Task: estimate the GGA-PBEsol result for the band of the antisymmetric deformation of CH3 bonded to two Al (2 modes per cell) at the reacting site after the step O-SiMe3* + Al2Me6 → O-Al2Me5* + SiMe4 (earlier: SiMe3(NMe2) binds at O-H and loses NMe2 as HNMe2) on Q³ α-cristobalite SiO₂(101) surface (4.9 SiOH nm⁻²) (computational cell 1.6 nm² in area) (remark: such values missed their lab check in r2SCAN+rVV10; the product may have lower forms).
Answer: intensity-weighted harmonic frequency ΣI_iω_i/ΣI_i 1348 cm^-1